Computed values

With optB88-vdW, we obtain for AuSiAs in R3m (-3% uniaxial deformation along [11-20]) a strain energy per atom of 6.496 meV atom⁻¹ and a longitudinal stress in uniaxial tension (+) or compression (−) of -3.055 GPa.
Calculations on O3-lithium cobalt dioxide (+2.4% uniaxial deformation along [1-100]) with PBEsol+U yield a strain energy per atom of 4.467 meV atom⁻¹ and a longitudinal stress in uniaxial tension (+) or compression (−) of 7.977 GPa.
With rev-vdW-DF2, we obtain for Hf3PbO8 in Immm (-3% biaxial strain in the (001) plane, other dimensions held) a strain energy per atom of 41.06 meV atom⁻¹ and a mean in-plane stress (negative in compression) of -18.44 GPa.
With BEEF-vdW, we obtain for Ca3MgO4 in Cmmm (+0.8% uniaxial deformation along [001]) a strain energy per atom of 0.400 meV atom⁻¹ and a longitudinal stress in uniaxial tension (+) or compression (−) of 1.377 GPa.
With BEEF-vdW, we obtain for α-cristobalite SiO2 in P41212 (+2% biaxial strain in the (110) plane, other dimensions held) a strain energy per atom of 1.070 meV atom⁻¹ and a mean in-plane stress (negative in compression) of 0.997 GPa.
Calculations on HfFe5 in F-43m (+1.2% uniaxial deformation along [110]) with PET-OMat-S (machine-learned potential) yield a strain energy per atom of 1.048 meV atom⁻¹ and a longitudinal stress in uniaxial tension (+) or compression (−) of 2.160 GPa.
Calculations on MgZn2O3 in I-4m2 ((001) in-plane biaxial strain of +2%, no out-of-plane cell relaxation) with PET-OMat-S (machine-learned potential) yield a strain energy per atom of 7.828 meV atom⁻¹ and a mean in-plane stress (negative in compression) of 4.876 GPa.
Calculations on MgCa2F6 in P-31m (uniaxial ε_[0001] = +3%, ε_⊥ = 0) with DFT-r2SCAN yield a strain energy per atom of 3.236 meV atom⁻¹ and a longitudinal stress in uniaxial tension (+) or compression (−) of 2.532 GPa.
With DFT-r2SCAN, we obtain for Cd4HgSSe4 in R3m ((0001)-plane biaxial strain: +0.8%) a strain energy per atom of 0.967 meV atom⁻¹ and a mean in-plane stress (negative in compression) of 0.684 GPa.
With DFT-r2SCAN, we obtain for AlB2N2P in I-4m2 (uniaxial ε_[110] = +3%, ε_⊥ = 0) a strain energy per atom of 9.674 meV atom⁻¹ and a longitudinal stress in uniaxial tension (+) or compression (−) of 11.31 GPa.
With DFT-r2SCAN, we obtain for Zn2Ge2P2SbAs in P1 ((001) in-plane biaxial strain of +2.4%, no out-of-plane cell relaxation) a strain energy per atom of 12.29 meV atom⁻¹ and a mean in-plane stress (negative in compression) of 3.452 GPa.
Calculations on Ge2Si in Imm2 (-3% uniaxial deformation along [001]) with GFN1-xTB (tight binding) yield a strain energy per atom of 4.814 meV atom⁻¹ and a longitudinal stress in uniaxial tension (+) or compression (−) of -2.099 GPa.
Calculations on ScIn2N3 in P-3m1 (-1% biaxial strain in the (0001) plane) with DFT-PBEsol yield a strain energy per atom of 3.434 meV atom⁻¹ and a mean in-plane stress (negative in compression) of -4.375 GPa.
With r²SCANh, we obtain for elemental silicon-III (uniaxial ε_[001] = +3%, ε_⊥ = 0) a strain energy per atom of 9.804 meV atom⁻¹ and a longitudinal stress in uniaxial tension (+) or compression (−) of 5.817 GPa.
Calculations on HgZnSTe in I2_12_12_1 (-0.75% uniaxial deformation along [001]) with Stillinger-Weber (force field) yield a strain energy per atom of 0.221 meV atom⁻¹ and a longitudinal stress in uniaxial tension (+) or compression (−) of -0.361 GPa.
With DFT-r2SCAN, we obtain for NaZnSeH in R-3m ((11-20)-plane biaxial strain: -1.5%) a strain energy per atom of 1.799 meV atom⁻¹ and a mean in-plane stress (negative in compression) of -1.073 GPa.